## LaMg12 [I4/mmm], (321) surface
r²SCAN results
surface energy: 0.88 J/m^2

## strontium platinum arsenide (SrPt<sub>2</sub>As<sub>2</sub>) [Pbcn, #60]
HSE results
calculated E<sub>g</sub>: 0.61 eV
experiment: SrPt2As2 (CaBe2Ge2 type, P4/nmm): band gap = 0 eV (a metal, no gap)

## lutetium scandium carbide (Lu<sub>2</sub>Sc<sub>2</sub>C<sub>3</sub>) [I2<sub>1</sub>3, #199]
r²SCAN results
magnetic moment: 0.00 μ_B/atom

## calcium tantalum oxide (CaTa<sub>2</sub>O<sub>4</sub>) [Pbcm, #57]
HSE results
magnetic moment: 0.00 μ_B/atom

## strontium lead telluride (Sr<sub>4</sub>PbTe<sub>5</sub>) [R-3m, #166]
HSE results
calculated E<sub>g</sub>: 2.35 eV

## Co<sub>4</sub>Be<sub>17</sub>Al<sub>3</sub> intermetallic [I-42m, #121]
r²SCAN results
volume: 8.6 Å^3/atom

## nickel oxide (Ni<sub>5</sub>O<sub>8</sub>) [R-3m, #166]
r²SCAN+U, from the elastic constants results
polycrystalline longitudinal sound velocity: 6.63 km s⁻¹
v<sub>t</sub> (polycrystal): 3.78 km s⁻¹
Debye temperature θ<sub>D</sub> calculated from elastic constants: 559 K

## ordered Li<sub>2</sub>Mg<sub>2</sub>PtAuIn<sub>1.5</sub>Al<sub>0.5</sub>(001) surface [Cmm2, #35]
r²SCAN results
surface energy: 0.98 J/m^2

## Sc<sub>3</sub>TiRh<sub>4</sub>SbTe<sub>3</sub> [P-42m, #111]
r²SCAN results
magnetic moment: 0.00 μ_B/atom

## titanium cobalt beryllium boride (Ti<sub>3</sub>Co<sub>3</sub>BeB<sub>2</sub>) [P-62m, #189]
GGA-PBEsol results
formation energy: -0.67 eV per atom

## MnCN2 [P63/mmc], temperature: 300
r²SCAN results
remark: without scattering by spins
lattice contribution to the thermal conductivity at room temperature, maximized over direction (Boltzmann equation, r2SCAN functional): 9.72 W m⁻¹ K⁻¹
lattice contribution to the thermal conductivity at room temperature (directional average, single isotope per element, r2SCAN + BTE): 8.86 W m⁻¹ K⁻¹
BTE-calculated LTC along the a axis at room temperature using r2SCAN: 8.43 W m⁻¹ K⁻¹
b-axis κ<sub>l</sub> at room temperature obtained by solving the BTE with the r²SCAN functional: 8.43 W m⁻¹ K⁻¹
lattice thermal conductivity κ<sub>L</sub> in the c direction at room temperature from the phonon BTE with the r2SCAN functional: 9.72 W m⁻¹ K⁻¹

## Y<sub>3</sub>Se<sub>2</sub>S(130) surface [Immm, #71]
r²SCAN results
vacuum work function: 2.56 eV

## NiAs-type MgSe [P63/mmc]
r²SCAN results
mass density: 4.19 g/cm³
signed distance to the hull of all other phases (positive above): 25 meV/atom
cohesive energy E<sub>c</sub>: 3.57 eV per atom
experiment: MgSe (phase not stated): density = 4.21 g/cm³, cohesive energy = 662 kJ/mol (heats of formation)

## rock-salt HgSe [Fm-3m]
r²SCAN, from the Fermi surface results
direction-averaged plasma frequency: 5.20 eV

## Rb2WO2F4 [P21/m]
r²SCAN results
mass density: 5.10 g/cm³
signed distance to the hull of all other phases (positive above): -71 meV/atom
cohesive energy E<sub>c</sub>: 4.97 eV per atom

## MgGa<sub>2</sub>GeN<sub>4</sub>(103) surface [I-4, #82]
r²SCAN results
remark: may be polar
surface energy: 2.40 J/m^2